Computed values

amorphous InGaZnO4 (cooled at 270 K/ps), O atom (bonded to 2 In and 2 Zn; to 1 In and 2 Zn without the defect; 1.89 Å from the defect) at an O vacancy (charge 0; the missing O was bonded to 1 In, 1 Ga and 2 Zn; nearest metals Zn at 1.7 Å, Zn at 1.7 Å, Ga at 1.7 Å, In at 2.4 Å and In at 3.4 Å) by r2SCAN meta-GGA (remark: not checked against measurements; a learned potential made the glass; includes a lasting rearrangement of the glass; with the core hole its sign may differ) -> initial-state O 1s binding-energy shift (relative to its element's mean in the defect-free film) 0.10 eV, initial-state O 1s binding-energy shift (relative to the same atom without the defect) 0.56 eV